1. Cu₂AlS₃ (Cc): HSE06 hybrid DFT crystallographic density Dx 3.73 g/cm3, energy relative to the most stable decomposition products 60 meV atom⁻¹
2. CrWO₄ (Cmmm): r2SCAN meta-GGA cell volume per atom 10.5 A^3/atom
3. α-GeSe (Pnma): r2SCAN meta-GGA r2SCAN electron-phonon coupling constant λ at a doping of 0.05 holes per atom 0.483, Allen–Dynes log-average phonon frequency (0.05 holes/atom, r2SCAN) 9.1 meV, anisotropic Tc at a doping of 0.05 holes per atom (r2SCAN) 1.0 K, superconducting Tc at 0.05 holes/atom (r2SCAN) 0.9 K
4. TiW₄ (R-3m): r²SCAN, for the best-conducting or the mean polarisation (remark: above a zero of ε1 at 2.05 eV that is too damped to count) lowest plasmon energy for the most conductive or the average polarisation 15.88 eV
5. Ba₂Nb₅O₉ (P4/mmm): r2SCAN meta-GGA current spin polarization P (majority minus minority) 0.00 %, min. plasma freq. over all directions 1.18 eV, largest principal plasma frequency 3.65 eV, ρλ 30.5 10⁻¹⁶ Ω m², (ρλ)_min (best transport axis) 21.6 10⁻¹⁶ Ω m², ρλ figure of merit along the least favorable axis 178.5 10⁻¹⁶ Ω m²
6. Ba₃Ta₄O₁₂ (Im-3m), temperature: 300, mass of: Ta, mass: 92.9: Boltzmann equation in the hybrid HSE06, with Ta's mass set to 92.9 (remark: without scattering by electrons; metallic, and in good metals electrons carry most of the heat; the lattice part leaves out scattering by electrons, so may be too high) HSE06 phonon thermal conductivity in the b direction at 300 K from Boltzmann transport theory with one element's mass artificially altered 11.71 W m-1 K-1, lattice thermal conductivity along the c axis at 300 K (BTE, HSE06) with the atomic mass of one element altered 11.71 W m-1 K-1
7. Cu₂MnGeS₄ (Pmn2₁): r2SCAN meta-GGA G 30 GPa, elastic modulus (E) 79 GPa
8. Zn2SiS4 (I-4): B3LYP ΔEf -0.86 eV per atom